Calculated properties

Crystal, Space group, System, Functional, Remark, Result
CsCr3Se3, "P63/m, #176", -, r2SCAN+SOC, -, "orbital moments (spins along c, Se) 0.004 μB"
V5RhIr4, "P4/mmm, #123", -, DFT (r2SCAN), -, log moment slope with log volume 5.84; hydrostatic bulk modulus 267 GPa
Sc6AtO12, "R-3, #148", -, DFT (r2SCAN), -, nearest neighbours (Sc–O) 2.06 Å; nearest neighbours (At–O) 2.07 Å
LaMnN2, "C2, #5", -, DFT (r2SCAN), -, energy above hull 19 meV/atom; cohesive energy 5.31 eV/atom; density 6.20 g/cm³
CaAg2IrF8, "P2/m, #10", -, DFT (r2SCAN), -, states at Fermi level with spin-orbit coupling 0.19 per eV per atom
CrCo3, Pmmn, -, r2SCAN+SOC, -, magnetic anisotropy constant 0.083 MJ/m³; magnetic anisotropy energy 0.0057 meV per magnetic atom
Au6Sn12Ge, R-3, -, DFT (r2SCAN), -, quadrupole coupling size (Ge) 2.10 MHz; highest NQR line (Ge) 0.349 MHz
SrFeRuAs2, "I-4m2, #119", -, DFT (r2SCAN), -, Neel temperature 573 K
C28H24N2O4S4, "P-1, #2", -, r2SCAN+rVV10 shifted to the HSE06 gap, -, direct absorption at 589 nm 43 per μm
Bi17W3O33, P1, -, r2SCAN+U shifted to the HSE06 gap, -, onset of direct absorption at 10 per μm 2.02 eV
"a-Ge–Sb–Te (37 at.% Ge, 22 at.% Sb and 41 at.% Te)", -, -, r2SCAN with HSE06's shift, "a learned potential made the glass; this method failed a lab check: Tauc gap, between like materials", calculated Tauc gap 0.378 eV
MoCrIr2, "P4/mmm, #123", Mössbauer hyperfine parameters of 193Ir, DFT (r2SCAN), -, quadrupole splitting (Ir) 1.21 mm/s; field gradient Vzz (Ir) 7.87 ×10²¹ V/m²; field gradient's asymmetry (Ir) 0.00
Ni9Al2Sb, "P4/mmm, #123", -, r2SCAN+SOC, -, magnetic anisotropy constant -0.10 MJ/m³; magnetic anisotropy energy -0.011 meV per magnetic atom
W6PCl17, "C2, #5", -, r2SCAN+U+rVV10, -, rms displacement along one axis at 298 K (W) 0.113 Å; rms displacement along one axis at 298 K (P) 0.104 Å; rms displacement along one axis at 298 K (Cl) 0.138 Å
La2Cu2O2TeSe, "P4mm, #99", -, GW (G₀W₀@r2SCAN), -, calculated band gap 2.5 eV
BiMnIn2S6, P21/m, -, r2SCAN+rVV10, -, vibrational free energy (50 K) 34 meV/atom; vibrational free energy (100 K) 30 meV/atom; vibrational free energy (200 K) 10 meV/atom; vibrational free energy (298 K) -19 meV/atom; vibrational free energy (600 K) -152 meV/atom; vibrational free energy (1000 K) -387 meV/atom
1:2 ordered perovskite Ba3MgNb2O9, -, "barium-site terbium, lattice site 1a (0 0 0), growth environment most favourable for its incorporation", r2SCAN with HSE06 band edges, further charges may be stable, formation energy with Fermi level at valence band top (charge 0) 1.55 eV
AgCuIn2S4, "I-4, #82", "neutral indium vacancy defect, 2b site (0, 0, 0.5), under In-rich conditions", DFT (r2SCAN), ends as Cu on In's site beside a vacancy of Cu, formation energy 2.8 eV
Sr2Mn2Ni15, "R-3m, #166", -, r2SCAN+SOC, -, "orbital moments (spins along c, Sr) -0.002 μB; orbital moments (spins along c, Mn) 0.015 μB; orbital moments (spins along a, Sr) -0.001 μB; orbital moments (spins along a, Mn) 0.014 μB"
ZrCo3Al2, "P4/mmm, #123", -, DFT (r2SCAN), -, Neel temperature 308 K; mean field temperature 427 K; magnon bandwidth 469 meV; fastest magnon speed 100 km/s
tetragonal NbAs(001) on top of hexagonal C(0001), -, -, r2SCAN+rVV10, the work of separation and contact potential missed their lab checks, work of separation 0.38 J/m²; shortest distance across 3.44 Å; contact potential 0.17 eV
Ba4Ga2O7, "P21/c, #14", "barium-site lanthanum, crystallographic site 4e at (0.25, 0.21, 0.96), synthesis conditions most favoring the defect", r2SCAN with HSE06 band edges, -, formation energy with Fermi level at valence band top (charge +1) -3.05 eV; formation energy with Fermi level at valence band top (charge -1) 5.21 eV
La6AuZn, I4/mmm, -, DFT (r2SCAN), -, highest NQR line (Zn) 2.41 MHz
Pb2(BO3)Br, "P321, #150", at a temperature of 300 K, DFT (r2SCAN), -, four phonon percent of heat carrying phonons scattering 19; tunnelling percent of conductivity 11
foordite SnNb2O6, -, -, r2SCAN+SOC, -, undoped carriers of each sign (900 K) 3.3e+15 per cm³
CaPbO3, Pnma, -, r2SCAN+SOC, "The undoped crystal's own electrons and holes change the coefficient by 10 μV/K or more up to 10¹⁸ per cm³ at 900 K, and the second set's often at heavier doping and lower temperature too. Those values hang on the gap, and on giving electrons and holes the same relaxation time. r2SCAN usually makes a gap too narrow. HSE06 gives these bands a gap of 1.70 eV", undoped Seebeck coefficient (600 K) -558 μV/K
Y2NiIr3, "R-3m, #166", -, DFT (r2SCAN), -, field gradient Vzz (Ir) -23.6 ×10²¹ V/m²; field gradient's asymmetry (Ir) 0.59; quadrupole coupling size (Ir) 465 MHz; highest NQR line (Ir) 246 MHz
SrBiTeO6, "P-31c, #163", -, DFT (r2SCAN), -, volume 16 Å³/atom
Ti4Co3Cu, "Pmmm, #47", -, r2SCAN+SOC, -, magnetic anisotropy constant 0.014 MJ/m³; magnetic anisotropy energy 0.0031 meV per magnetic atom
cation-ordered rock-salt Li3NbO4, -, "niobium-site titanium, Δμ at the growth limit of lowest defect ΔH_f", r2SCAN with HSE06 band edges, -, formation energy with Fermi level in mid gap 0.00 eV
ZnInGaO4, "R3m, #160", "gallium-site tungsten, Δμ at the growth limit of lowest defect ΔH_f", r2SCAN with HSE06 band edges, further charges may be stable, formation energy with Fermi level in mid gap -1.18 eV
LiB6C, "Amm2, #38", positive charge carriers (holes), HSE06+SOC, -, Seebeck coefficient at 900 K (doping 1e+18 per cm³) 613 μV/K; Seebeck coefficient at 900 K (doping 1e+19 per cm³) 418 μV/K; Seebeck coefficient at 900 K (doping 1e+20 per cm³) 250 μV/K; Seebeck coefficient at 900 K (doping 1e+21 per cm³) 156 μV/K